First-principles data

Compound, Space group, System, lab value, Functional, Remark, Electron effective mass [m₀]
cubic perovskite barium zirconate, -, -, -, GLLB-SC, -, 0.60
monoclinic Al6Sb5As, "Pm, No. 6", -, -, PBE, -, 0.15
GaAl2N2As, P21, -, -, vdW-DF-cx, -, 0.18
cubic aluminum antimonide, -, -1.5% biaxial strain in the (001) plane, unstrained AlSb (F-43m): electron mass 0.3 m_e (optical), LDA, -, 0.30
zinc-blende germanium carbide, -, -, -, SCAN, -, 0.31
Sc2O2Se, I4/mmm, -, -, LDA, -, 3.34
rhombohedral Ga2AlInO6, "R3, No. 146", -, -, PBEsol, -, 0.25
rhombohedral InAlS3, "R32, No. 155", -, -, LDA, -, 0.13
hexagonal WMo3S8, "P-6m2, No. 187", -, -, r2SCAN, -, 0.59
monoclinic Ge3Si3N8, "Pm, No. 6", -2.4% biaxial strain in the (100) plane, -, PBE+D3(BJ), -, 0.43
monoclinic AuBiCl4, "C2/m, No. 12", -, -, PBEsol, -, 0.69
orthorhombic HZO (HfZrO4), "Cmmm, No. 65", -, -, r2SCAN, doubtful, 0.89
monoclinic GaAl2B3N6, "Cm, No. 8", "+1.5% uniaxial strain along [010], other dimensions held", -, vdW-DF-C09, -, 0.56
rhombohedral ScSbSe2Te, "R3m, No. 160", -, -, PBE+D3(BJ), -, 1.38
HfSi3O8, P2/m, -, -, PBE, -, 0.78
rhombohedral aluminum carbide, -, -, -, PBE, -, 0.35